DFT results

- LiErNiSn in F-43m: PET-OMat-S (machine-learned potential) shear modulus (Hill average) 57.74 GPa, Young's modulus (Hill average) 141.1 GPa, elastic constant C11 150.9 GPa, elastic constant C12 51.14 GPa, elastic constant C44 63.64 GPa, Poisson's ratio (Hill average) 0.222
- Co<sub>2</sub>Pt<sub>5</sub>Ni<sub>5</sub> in C2/m: EAM (force field) shear modulus (Hill average) 56.44 GPa, Young's modulus (Hill average) 155.3 GPa, Poisson's ratio (Hill average) 0.376, longitudinal speed of sound in a polycrystal 4.266 km/s, transverse speed of sound in a polycrystal 1.903 km/s, elastic Debye temperature 276.8 K
- C<sub>12</sub>H<sub>4</sub>N<sub>2</sub>Te<sub>2</sub> in P-1: rVV10 shear modulus (Hill average) 3.92 GPa, Young's modulus (Hill average) 10.69 GPa, Poisson's ratio (Hill average) 0.362
- Ag3Al5 in Cm: PET-MAD-S 1.6 (machine-learned potential) shear modulus (Hill average) 32.78 GPa, Young's modulus (Hill average) 87.66 GPa, Poisson's ratio (Hill average) 0.337, longitudinal speed of sound in a polycrystal 4.787 km/s, transverse speed of sound in a polycrystal 2.373 km/s, elastic Debye temperature 312.4 K
- NbPd in P2/m: MACE-MPA-0 (machine-learned potential) shear modulus (Hill average) 55.24 GPa, Young's modulus (Hill average) 150.4 GPa, Poisson's ratio (Hill average) 0.361, longitudinal speed of sound in a polycrystal 5.013 km/s, transverse speed of sound in a polycrystal 2.336 km/s, elastic Debye temperature 308.6 K
- Ag<sub>2</sub>TiSSe<sub>2</sub> in Cmc2<sub>1</sub>: PET-OMAD-S (machine-learned potential) shear modulus (Hill average) 11.88 GPa, Young's modulus (Hill average) 32.36 GPa, Poisson's ratio (Hill average) 0.363, longitudinal speed of sound in a polycrystal 3.171 km/s, transverse speed of sound in a polycrystal 1.472 km/s, elastic Debye temperature 173.8 K
- PbCd<sub>2</sub>HgSe<sub>4</sub> in Ama2: PET-OMat-S (machine-learned potential) shear modulus (Hill average) 6.97 GPa, Young's modulus (Hill average) 19.72 GPa, highest zone-centre vibration of the computed cell 168.3 cm⁻¹, energy relative to the I-42m order 0.283 meV/atom, Poisson's ratio (Hill average) 0.415, longitudinal speed of sound in a polycrystal 2.825 km/s
- TaZrW2C4 in P2/m: PET-OMAD-S (machine-learned potential) shear modulus (Hill average) 159.2 GPa, Young's modulus (Hill average) 406.7 GPa, Poisson's ratio (Hill average) 0.278, longitudinal speed of sound in a polycrystal 6.285 km/s, transverse speed of sound in a polycrystal 3.487 km/s, elastic Debye temperature 521.4 K